Simulation summary

Crystal & System & Functional & Remark & Result \\
\hline
bare Ru(0001) & reaction MoCl5 → MoCl4* + Cl* at a full inhibitor layer of trimethoxy(propyl)silane (bound by Si(nPr)(OMe)3 → SiC6H15O3* + ½ H2; 1.9 per nm²), 1.57 nm² cell, gas at 10 Pa & transition-state theory on rev-vdW-DF2//r2SCAN+rVV10 & not checked against measurements; an unconfirmed saddle; the inhibitors move aside, over an unknown barrier; with estimated vibrations & log10 of the reverse rate constant in s⁻¹ (400 °C) 11.8 \\
clean (100)-oriented TiN surface & reaction Ru(EtCp)2 → C14H17Ru* + H* (by C-H scission, on the surface's metal atoms; Ru(EtCp)2 = bis(ethylcyclopentadienyl)ruthenium) at a full inhibitor layer of trimethoxy(propyl)silane (bound by Si(nPr)(OMe)3 → SiC5H13O2* + CH3O*; 1.7 per nm²), 1.78 nm² periodic slab, gas held at 10 Pa & transition-state theory on optB88-vdW//r2SCAN+rVV10 & not checked against measurements; from a constrained structure, not a true saddle; other bonds change too; with estimated vibrations & log10 of the reverse rate constant in s⁻¹ (250 °C) 12.6; log10 of the reaction probability per collision (250 °C) -18.2 \\
amorphous SiO$_{2}$ with 4.1×10¹⁴ OH/cm² & reaction O-H* + SiHCl3 → O-SiHCl2* + HCl, 1.45 nm² periodic slab, gas held at 10 Pa & transition-state theory on ωB97M-V//r2SCAN+rVV10 & r2SCAN+rVV10 missed its lab check on sticking probabilities; one patch of a glass that a learned potential made; the reference surface relaxed to a lower form; the slab has a lower form & log10 of the reverse rate constant in s⁻¹ (250 °C) 2.1; log10 of the reaction probability per collision (250 °C) -7.9 \\
bare W(110) surface & reaction [C4H10O3P]H* + Hf(OtBu)4 → [C4H10O3P]Hf(OtBu)3* + tBuOH (Hf(OtBu)4 = tetrakis(tert-butoxo)hafnium) at a full inhibitor layer of butylphosphonic acid (bound by BuPO3H2 → PC4H10O3* + ½ H2; 5.4 per nm²), less one molecule per cell,, 1.48 nm² periodic slab, gas held at 10 Pa & transition-state theory on optB88-vdW//r2SCAN+rVV10 & not checked against measurements; a higher saddle may lie on the way; a product has no bond to the surface, and might desorb; an inhibitor lifts off the surface, over an unknown barrier; an unconfirmed saddle; the reference layer relaxed to a lower form; with estimated vibrations & log10 of the reverse rate constant in s⁻¹ (250 °C) 3.5 \\
bare Mo(110) surface & reaction C4H7O* + H2 → butanal + H* at a full inhibitor layer of butanal (bound by butanal → C4H7O* + ½ H2; 5.9 per nm²), 1.54 nm² periodic slab, gas held at 10 Pa & transition-state theory on optB88-vdW//r2SCAN+rVV10 & r2SCAN+rVV10 missed its lab check on layers' densities and losses; a lower path may exist; the reference surface relaxed to a lower form; the saddle may be that of another motion & log10 of the reverse rate constant in s⁻¹ (250 °C) 0.2; log10 of the reaction probability per collision (250 °C) -9.8 \\
bare Co(0001) surface & reaction Hf(NMe2)4 → C8H23HfN4* + H* (by C-H scission; Hf(NMe2)4 = tetrakis(dimethylamido)hafnium) at a full inhibitor layer of 3-hexyne (bound by hexyne → C6H9* + ½ H2; 3.4 per nm²), 1.47 nm² periodic slab, gas held at 10 Pa & transition-state theory on r2SCAN+rVV10 & not checked against measurements; a higher saddle may lie on the way; a product has no bond to the surface, and might desorb; with estimated vibrations & log10 of the reverse rate constant in s⁻¹ (250 °C) 1.9 \\
wurtzite-type CoO(0001) surface with a bridging OH coverage of 5.7 nm⁻² (model of the native oxide of Co) & reaction MoO2Cl2 → MoO2Cl* + Cl*, 1.40 nm² periodic slab, gas held at 10 Pa & transition-state theory on optB88-vdW//r2SCAN+rVV10 & r2SCAN+rVV10 missed its lab check on sticking probabilities; other bonds change too; this method nearly closes the oxide's gap & log10 of the reverse rate constant in s⁻¹ (250 °C) 6.1 \\
a-Si$_{3}$N$_{4}$ with an areal density of 4.3 per nm² for NH$_{2}$ and 4.3 per nm² for NH & reaction NH2* + FC6H4NH2 → C6H5FN* + NH3, 1.16 nm² periodic slab, gas held at 10 Pa & transition-state theory on rev-vdW-DF2//r2SCAN+rVV10 & this method missed its lab check on sticking probabilities; its edge-sharing tetrahedra may be unusually reactive; one patch of a glass that a learned potential made; the slab has a lower form; with estimated vibrations & log10 of the reverse rate constant in s⁻¹ (250 °C) -2.8; log10 of the reaction probability per collision (250 °C) -14.6 \\
bare TiSi$_{2}$(001) in the C54 phase & reaction HfCl4 → HfCl3* + Cl* at a full inhibitor layer of trimethoxy(propyl)silane (bound by Si(nPr)(OMe)3 → SiC5H13O2* + CH3O*; 1.3 per nm²), 1.57 nm² periodic slab, gas held at 10 Pa & transition-state theory on r2SCAN+rVV10 & not checked against measurements; from a constrained structure, not a true saddle; the inhibitors move aside, over an unknown barrier; the slab has a lower form; with estimated vibrations & log10 of the reverse rate constant in s⁻¹ (250 °C) 9.5; log10 of the reaction probability per collision (250 °C) 0.0 \\
bare WC(0001), ending in W & reaction Ru(EtCp)2 → C14H17Ru* + H* (by C-H scission; Ru(EtCp)2 = bis(ethylcyclopentadienyl)ruthenium) at a full inhibitor layer of aniline (bound by aniline → C6H6N* + ½ H2; 3.4 per nm²), 0.88 nm² periodic slab, gas held at 10 Pa & transition-state theory on r2SCAN+rVV10 & not checked against measurements; an unconfirmed saddle; other bonds change too; with estimated vibrations & log10 of the reverse rate constant in s⁻¹ (250 °C) 7.3; log10 of the reaction probability per collision (250 °C) -7.5 \\
amorphous HfO2 with 6.7 OH per nm² & reaction [C2H5O]* + HfI4 → I* + [C2H5O]HfI3 at a full inhibitor layer of ethanol (bound by EtOH + OH* → C2H5O* + H2O; 5.9 per nm²), 1.19 nm² cell, gas at 10 Pa & transition-state theory on r2SCAN+rVV10 & not checked against measurements; from a constrained structure, not a true saddle; in the adsorbed product the ligand only bridges to the surface; one patch of a glass that a learned potential made; the products lie above the transition state; with estimated vibrations & log10 of the reverse rate constant in s⁻¹ (250 °C) 10.9 \\
amorphous Al$_{2}$O$_{3}$ with 7.2×10¹⁴ OH/cm² & reaction O-H* + AlMe3 → O-AlMe2* + CH4 (AlMe3 = trimethylaluminium), 1.11 nm² periodic slab, gas held at 10 Pa & transition-state theory on optB88-vdW//r2SCAN+rVV10 & r2SCAN+rVV10 missed its lab check on sticking probabilities; a lower path may exist; one patch of a glass that a learned potential made; the slab has a lower form & log10 of the reverse rate constant in s⁻¹ (250 °C) -7.7; log10 of the reaction probability per collision (250 °C) 0.0 \\
amorphous WO3 with 4.1 OH per nm² (a model of tungsten's native oxide) & reaction [C4H12NSi]H* + MoO2Cl2 → [C4H12NSi]MoO2Cl* + HCl at a full inhibitor layer of bis(dimethylamino)dimethylsilane (bound by SiMe2(NMe2)2 + 2 H* → SiC4H13N* + C2H7N; 2.0 per nm²), 1.46 nm² cell, gas at 10 Pa & transition-state theory on optB88-vdW//r2SCAN+rVV10 & not checked against measurements; a product has no bond to the surface, and might desorb; from a constrained structure, not a true saddle; one patch of a glass that a learned potential made; other bonds change too; the reference layer relaxed to a lower form; with estimated vibrations & log10 of the reverse rate constant in s⁻¹ (400 °C) 8.5 \\
amorphous Ta$_{2}$O$_{5}$ with 4.7×10¹⁴ OH/cm² & reaction O-H* + MoO2Cl2 → O-MoO2Cl* + HCl, 1.27 nm² periodic slab, gas held at 10 Pa & transition-state theory on r2SCAN+rVV10 & this method missed its lab check on sticking probabilities; a higher saddle may lie on the way; a lower path may exist; a proton moves first, over the path's highest saddle; one patch of a glass that a learned potential made; other bonds change too; the slab has a lower form; with estimated vibrations & log10 of the reverse rate constant in s⁻¹ (250 °C) 12.6; log10 of the reaction probability per collision (250 °C) 0.0 \\
bare Cu(111) surface & reaction HfCl4 → HfCl3* + Cl* at a full inhibitor layer of acetylacetone (enol) (bound by Hacac → C5H7O2* + ½ H2; 2.7 per nm²), less one molecule per cell,, 1.48 nm² periodic slab, gas held at 10 Pa & transition-state theory on optB88-vdW//r2SCAN+rVV10 & not checked against measurements; with estimated vibrations & log10 of the reverse rate constant in s⁻¹ (250 °C) 11.6 \\
Cu$_{2}$O(100) with 5.6 bridging OH/nm² (model of native copper oxide) & reaction HfCl4 → HfCl3* + Cl* at a full inhibitor layer of ethanol (bound by EtOH + OH* → C2H5O* + H2O; 5.6 per nm²), less one molecule per cell,, 1.43 nm² periodic slab, gas held at 10 Pa & transition-state theory on optB88-vdW//r2SCAN+rVV10 & not checked against measurements; a higher saddle may lie on the way; a product has no bond to the surface, and might desorb; with estimated vibrations & log10 of the reverse rate constant in s⁻¹ (250 °C) 2.8 \\
bare Ta(110) surface & reaction HfCl4 → HfCl2* + Cl* + Cl* (in which further bonds part too), 1.23 nm² periodic slab, gas held at 10 Pa & transition-state theory on optB88-vdW//r2SCAN+rVV10 & r2SCAN+rVV10 missed its lab check on sticking probabilities; a higher saddle may lie on the way; other bonds change too & log10 of the reverse rate constant in s⁻¹ (250 °C) 10.6 \\
bare Pt(111) surface & reaction Ru(tmm)(CO)3 → C7H5O3Ru* + H* (by C-H scission; Ru(tmm)(CO)3 = tricarbonyl(trimethylenemethane)ruthenium), 1.07 nm² periodic slab, gas held at 10 Pa & transition-state theory on r2SCAN+rVV10 & this method missed its lab check on sticking probabilities; its electronic state is in doubt; with estimated vibrations & log10 of the reverse rate constant in s⁻¹ (250 °C) 6.3; log10 of the reaction probability per collision (250 °C) 0.0 \\
amorphous TiO$_{2}$ with 4.1×10¹⁴ OH/cm² & reaction [C2H3O2]* + Hf(NMe2)4 → NMe2* + [C2H3O2]Hf(NMe2)3* (Hf(NMe2)4 = tetrakis(dimethylamido)hafnium) at a full inhibitor layer of acetic acid (bound by AcOH + OH* → C2H3O2* + H2O; 4.1 per nm²), 1.46 nm² periodic slab, gas held at 10 Pa & transition-state theory on optB88-vdW//r2SCAN+rVV10 & not checked against measurements; a higher saddle may lie on the way; an unconfirmed saddle; in the adsorbed product the ligand only bridges to the surface; one patch of a glass that a learned potential made; with estimated vibrations & log10 of the reverse rate constant in s⁻¹ (250 °C) 9.2 \\
amorphous Si$_{2}$N$_{2}$O surface terminated with 1.7 NH$_{2}$, 3.4 OH and 3.4 NH groups per nm² & reaction O-H* + BCl3 → O-BCl2* + HCl, 1.18 nm² periodic slab, gas held at 10 Pa & transition-state theory on r2SCAN+rVV10 & this method missed its lab check on sticking probabilities; a lower path may exist; a proton moves first, over the path's highest saddle; its edge-sharing tetrahedra may be unusually reactive; one patch of a glass that a learned potential made; the adsorbed by-product has given its proton to another atom; the slab has a lower form & log10 of the reverse rate constant in s⁻¹ (250 °C) 10.2 \\
amorphous InGaZnO$_{4}$ with 6.9×10¹⁴ OH/cm² & reaction O-H* + Ru(EtCp)2 → O-Ru(EtCp)* + EtCpH (Ru(EtCp)2 = bis(ethylcyclopentadienyl)ruthenium), 1.16 nm² periodic slab, gas held at 10 Pa & transition-state theory on rev-vdW-DF2//r2SCAN+rVV10 & this method missed its lab check on sticking probabilities; one patch of a glass that a learned potential made; the slab has a lower form & log10 of the reverse rate constant in s⁻¹ (250 °C) 7.9; log10 of the reaction probability per collision (250 °C) -16.4 \\